Computed values

HfPtSe₂Te₂ in P3̄m1 | hybrid DFT (HSE06) | density of states N(E) averaged over approximately E_F ± 0.4 eV 0.112 states/eV per atom
Sc₄InSnC₂ in P6̄m2, Sc-site Ta (TaSc) (site 1 of 2), 1/16 substitution | hybrid DFT (HSE06) | density of states N(E) averaged over approximately E_F ± 0.4 eV 0.284 states/eV per atom